hybrid DFT (HSE06) predicts that Ba on Hf's site next to interstitial Cu in monoclinic HfO2 in P21/c (charge 0, spin 1/2, about C1 symmetry, nucleus: O with 1 Cu at 1.91 Å, 2 Hf at 2.11 to 2.13 Å and 1 Ba at 2.55 Å, 1.91 Å from the atom with the most spin) has a ¹⁷O principal hyperfine coupling constant (smallest in magnitude) of -12.3 MHz, a ¹⁷O A-tensor eigenvalue of intermediate magnitude of -12.4 MHz, an oxygen-17 hyperfine interaction tensor eigenvalue farthest from zero of -62.1 MHz and a core-polarization contribution to the ¹⁷O isotropic hyperfine coupling constant of 13.3 MHz. hybrid DFT (HSE06) predicts that an yttrium–vacancy defect pair (YAl–VAl) in α-Al2O3 in R-3c (charge 0, spin 1/2, about C1 symmetry, nucleus: O with 3 Al at 1.77 to 1.83 Å, 2.7 Å from the atom with the most spin) (remark: a lower, rearranged state exists) has a ¹⁷O principal hyperfine coupling constant (smallest in magnitude) of 0.41 MHz, a ¹⁷O A-tensor eigenvalue of intermediate magnitude of 0.45 MHz, an oxygen-17 hyperfine interaction tensor eigenvalue farthest from zero of -12.1 MHz and a core-polarization contribution to the ¹⁷O isotropic hyperfine coupling constant of 3.12 MHz.